formula	space group	system	method	remark	substitution energy E_sub [eV]
Ni3Ti-type TiPt3	-	substitutional Zn on the Pt site (Zn_{Pt}) (site 2 of 2), 1 out of 24	r²SCAN	-	0.38
β-BiTaO4	-	substitutional Zr on the Bi site (Zr_{Bi}) (site 2 of 2), 1 out of 4	PBEsol	-	-3.94
Hf2STe3	Pm	As substituting for Te (site 2 of 3), 1 in 12	r²SCAN+D3(BJ)	-	1.04
TaMo3	P4/nmm	Zr substituting for Ta, 1 in 8	PBEsol	-	0.35
MoNi5	F-43m, #216	substitutional Pb on the Mo site (Pb_{Mo}), 1 out of 4	SevenNet-l3i5 (machine-learned potential)	-	0.93
Hf4N5	I4/m, #87	substitutional B on the N site (B_{N}) (4-fold site), 1 out of 20	PBEsol	-	4.41
Ba2TiOF6	Cc, #9	substitutional Cl on the F site (Cl_{F}) (site 2 of 6), 1 out of 24	MS1	doubtful: it includes the strain energy of another functional's geometry	2.64
hexagonal ZrO	P-62m	H substituting for O, 1 in 18	PBEsol	-	5.45